Calculations on a largely disordered Ti₃Cd gate on a-ZrO₂, with 4.5 interfacial O atoms per nm² with r2SCAN with HSE06 band edges (remark: a learned potential made the glass; doubtful) yield a p-type Schottky barrier height of 4.239 eV.

With r2SCAN with HSE06 band edges, we obtain for the Si(110)–C₄₉-TiSi₂ interface, with As segregation (remark: this method failed its lab check) an n-type Schottky barrier height of 0.37 eV and a p-type Schottky barrier height of 0.75 eV.

Calculations on Fm-3m YP(100) on I41/amd HfSiO4(110) with r2SCAN+rVV10 with HSE06 band edges (remark: this method failed a lab check: a barrier's change between two metals on one substrate) yield an n-type Schottky barrier height of 2.29 eV and a p-type Schottky barrier height of 5.00 eV.

With r2SCAN+rVV10, we obtain for orthorhombic LaOS(201)/tetragonal SrHCl(001) a W_sep of 0.53 J/m2, a shortest nearest-neighbor distance across the interface of 2.60 Å and an interfacial dipole energy of -0.38 eV.

Calculations on the InGaP₂(001)–GdSi interface with r2SCAN with HSE06 band edges (remark: this method failed a lab check: a barrier's change between two contacts on one III–V crystal; this method failed a lab check: a barrier's change between two nitrides or other such compounds on Si or Ge; 4f levels left out) yield an n-type Schottky barrier height of 0.68 eV and a p-type Schottky barrier height of 1.05 eV.

With hybrid DFT (HSE06), we obtain for O as an interstitial at the interface of GaP on Si(001) (1.69×10¹⁴ per cm²) an E_seg (from bulk Si) of -0.20 eV, an interfacial segregation energy relative to bulk GaP of -1.59 eV, an impurity energy in bulk GaP relative to bulk silicon of 1.39 eV and a band line-up shift (GaP minus Si) of 0.06 eV.

Calculations on Ti₅Si₃(0001)/Si(111) interface with N substituted for Si (impurity sheet density 1.95×10¹⁴ cm⁻²) with DFT (r2SCAN) (remark: another sort of site lies lower; a lone dopant may differ; an idealized interface; this method failed its lab check) yield an n-type SBH modulation by the interfacial dopant, relative to the undoped contact of -0.08 eV.

Calculations on the N-terminated diamond(100)–Cu interface with r2SCAN with HSE06 band edges (remark: this method failed its lab check) yield an n-type Schottky barrier height of 3.14 eV and a p-type Schottky barrier height of 2.15 eV.

Calculations on P4/mbm Hf3Si2(100) on P-4m2 Ga2AsP(001) [zincblende (100)] with r2SCAN+rVV10 yield a shortest nearest-neighbor distance across the interface of 2.30 Å and an interfacial dipole energy of -0.91 eV.

Calculations on the 2D heterostructure GaSe/GeI₂ with r2SCAN+rVV10 yield an interlayer adhesion energy of 10.91 meV/Å^2, a d_interlayer of 3.684 Å and an interface dipole potential step of 0.031 eV.

Calculations on a Pt₃Tl gate on a-Al₂O₃ with r2SCAN with HSE06 band edges (remark: a learned potential made the glass; doubtful) yield a p-type Schottky barrier height of 3.647 eV.

Calculations on C2/m In2Si2O7(010) on Fm-3m PbS(111) with r2SCAN+rVV10 with HSE06 band edges yield a VBM of In₂Si₂O₇ relative to PbS of -3.25 eV.

Calculations on a Mo₃Au gate on a-Al₂O₃ with DFT (r2SCAN) (remark: a learned potential made the glass) yield a separated-electrode WF of 4.344 eV and a rigid work of separation of 1.457 J/m2.

Calculations on AgMg(110) on top of Ga₂O₃(11−20) (corundum structure) with r2SCAN+rVV10 yield a vertical distance across the interface of 1.70 Å.

Calculations on Sc(0001) on top of Zr-terminated ZrB₂(0001) (aluminium diboride type) with r2SCAN+rVV10 yield a W_sep of 3.42 J/m2, a W_ad (capped at 2γ_metal) of 3.00 J/m2, a contact angle θ of 0 deg and a vertical distance across the interface of 2.83 Å.

Calculations on As in place of Si at the interface of NiSi2(110) on Si(110) (1.59×10¹⁴ per cm²) with DFT (r2SCAN) (remark: a nearly equal site gives another shift; an idealized interface; this method failed its lab check) yield an energy of the substitutional solute deep inside the Si region, relative to the primary interface site of 0.52 eV, a ΔE vs. main interface site (Si site, atomic layer 5 of Si) of 0.44 eV, a relative energy (Si site in the 3rd Si atomic layer vs. main interface site) of 0.30 eV, an E(Si site, 2nd atomic layer of Si) − E(main interface site) of 0.00 eV, an energy with respect to the main interfacial site when replacing Si in the first atomic layer of silicon of 0.09 eV and an energy at the Si site in bulk NiSi₂ relative to the main interface site of 0.87 eV.

With r2SCAN with HSE06 band edges, we obtain for crystalline V3NbN4 on amorphous ZrO2 (remark: a learned potential made the glass; doubtful) a p-type Schottky barrier height of 4.148 eV.

With r2SCAN+rVV10, we obtain for cubic Ge(110)/tetragonal AlGaAs₂(100) [zincblende (110)] a W_sep of 2.14 J/m2, a distance between the closest film and substrate atoms of 2.47 Å and a dipole at the interface of 0.28 eV.

With r2SCAN+rVV10, we obtain for orthorhombic CuTe(001)/monoclinic As₂Se₃(010) a shortest nearest-neighbor distance across the interface of 3.45 Å and an interfacial dipole energy of -0.19 eV.

Calculations on cubic InP(110)/trigonal CuScS₂(11-20) with r2SCAN+rVV10 yield a W_sep of 0.66 J/m2, a shortest nearest-neighbor distance across the interface of 2.24 Å and an interfacial dipole energy of -0.08 eV.

With r2SCAN+rVV10 with HSE06 band edges, we obtain for Os(0001) on top of ZrO2-terminated BaZrO₃(001) (cubic perovskite type) an n-type Schottky barrier height of 2.05 eV.

With r2SCAN+rVV10, we obtain for tetragonal Cu₂ZnGeSe₄(001)/cubic VFeSb(100) a W_sep of 2.29 J/m2, a shortest nearest-neighbor distance across the interface of 2.37 Å and an interfacial dipole energy of 0.92 eV.

With r2SCAN+rVV10, we obtain for Pnma LaGaO3(001) on P-4m2 Si3Ge(112) [diamond structure (110)] a W_sep of 1.91 J/m2, a shortest nearest-neighbor distance across the interface of 1.75 Å and an interfacial dipole energy of -2.15 eV.

Calculations on the CdTe(110)–Ru₂Si interface with DFT (r2SCAN) yield an interface energy per unit area of 1.24 J/m2.

Calculations on the In₀.₆₈₇₅Ga₀.₃₁₂₅As₀.₈₇₅P₀.₁₂₅–In₀.₈₁₂₅Al₀.₁₈₇₅As₀.₂₅P₀.₇₅ heterointerface, coherently strained to (001)-oriented InP with HSE06+SOC yield a CBM of In₀.₈₁₂₅Al₀.₁₈₇₅As₀.₂₅P₀.₇₅ relative to In₀.₆₈₇₅Ga₀.₃₁₂₅As₀.₈₇₅P₀.₁₂₅ of 0.484 eV, a VBM of In₀.₆₈₇₅Ga₀.₃₁₂₅As₀.₈₇₅P₀.₁₂₅ relative to In₀.₈₁₂₅Al₀.₁₈₇₅As₀.₂₅P₀.₇₅ of 0.387 eV, a calculated E_g(In₀.₆₈₇₅Ga₀.₃₁₂₅As₀.₈₇₅P₀.₁₂₅) of 0.594 eV and a calculated E_g(In₀.₈₁₂₅Al₀.₁₈₇₅As₀.₂₅P₀.₇₅) of 1.464 eV.

With r2SCAN+rVV10, we obtain for tetragonal Pt₂Si(100)/tetragonal AgIn₅Se₈(001) (remark: this method failed a lab check: work of separation) a W_sep of 0.80 J/m2.

Calculations on Cu(111) on top of Si-terminated Mo₅Si₃(110) (W5Si3 type) with r2SCAN+rVV10 yield a W_sep of 3.19 J/m2, a W_ad (capped at 2γ_metal) of 3.19 J/m2, a contact angle θ of 44 deg and a vertical distance across the interface of 1.53 Å.

Calculations on Ni(111) on top of Y₂SiO₅(−111) (X2 oxyorthosilicate type) with r2SCAN+rVV10 with HSE06 band edges yield an n-type Schottky barrier height of 3.28 eV.

With r2SCAN+rVV10, we obtain for hexagonal AlN(10-10)/cubic GeTe(100) a W_sep of 1.21 J/m2, a shortest nearest-neighbor distance across the interface of 2.00 Å and an interfacial dipole energy of -0.63 eV.

Calculations on the Si(110)–HfSi interface, with Sb segregation with DFT (r2SCAN) yield an interface energy per unit area of 1.52 J/m2.

Calculations on the In₀.₃₁₂₅Ga₀.₆₈₇₅As₀.₂₅Sb₀.₇₅–InAs heterointerface, coherently strained to (001)-oriented InAs with HSE06+SOC yield a CBM of InAs relative to In₀.₃₁₂₅Ga₀.₆₈₇₅As₀.₂₅Sb₀.₇₅ of -0.553 eV, a VBM of In₀.₃₁₂₅Ga₀.₆₈₇₅As₀.₂₅Sb₀.₇₅ relative to InAs of 0.539 eV, a calculated E_g(In₀.₃₁₂₅Ga₀.₆₈₇₅As₀.₂₅Sb₀.₇₅) of 0.313 eV and a calculated E_g(InAs) of 0.300 eV.

With r2SCAN+rVV10, we obtain for tetragonal TaRu(101)/tetragonal ZrSiO₄(110) a shortest nearest-neighbor distance across the interface of 2.10 Å and an interfacial dipole energy of 0.38 eV.